Calculations on the point defect Bi_Ti in anatase (titanium dioxide) (charge state +1) with DFT-r2SCAN (remark: such values missed their lab check, which had only other elements) yield a Ti 2p binding-energy shift from the defect-free crystal in the initial-state approximation (average of 4 atoms 3.2 Å from the defect center) of 0.02 eV, a Ti 2p binding-energy shift from the defect-free crystal in the initial-state approximation (average of 4 atoms 3.9 Å from the defect center) of 0.04 eV and an initial-state ΔBE(Ti 2p) vs. defect-free crystal (single atom at r = 4.9 Å from defect center) of 0.08 eV.